DFT results

[DFT-PBEsol] SbPO4 [P21/m], (010)-oriented surface, 7.3 Å film: ionization potential (IP) = 6.92 eV
[DFT-r2SCAN] ordered In0.5Ga0.5Se [R3m]: m_h* (harmonic average over directions) = 0.207 m_e
[DFT-r2SCAN] Y3Sc4N7 [R3m], C-on-N substitution (C_N) (site 4 of 7), 4.76% C (remark: doubtful): net spin magnetic moment per cell = 0.280 Bohr magnetons, maximum spin magnetic moment on a single atom = 0.075 Bohr magnetons
[DFT-PBEsol] ordered In0.5Ga0.5P0.5As0.5 [P3m1], Cd-on-In substitution (Cd_In) (next to 3 As and 1 P), 1 in 8: cell length a = 4.039 Å, lattice constant c = 13.52 Å, ⟨d⟩ from the doped site to its 4 NNs = 2.554 Å, atomic volume change ΔΩ/Ω_0 = -0.595 %